Simulation summary

At the r2SCAN+rVV10 with HSE06 band edges level, a N_{Te} center in TlAgTe in Pnma (remark: further charges may be stable) shows an E(+/−) - E_VBM of 0.10 eV and an E_CBM - E(+/−) of 0.98 eV. According to r2SCAN with HSE06 band edges, a V_{Si} center in Ca5Si2N6 in C2/m (site 4i at 0.33 0 0.43) has a zero-phonon transition energy for electron capture by the q = -3 defect of 1.88 eV, a reorganization energy for electron capture by the q = -3 defect of 0.56 eV, an average phonon energy ⟨ħω⟩ for electron trapping at a defect of charge -3 of 53 meV, a Huang–Rhys factor S (lower bound, electron capture, q = -3) of 10.6, a classical activation energy for non-radiative electron capture by a centre of charge -3 of 0.79 eV and a free-to-bound emission peak (radiative electron capture, initial q = -3) of 1.33 eV.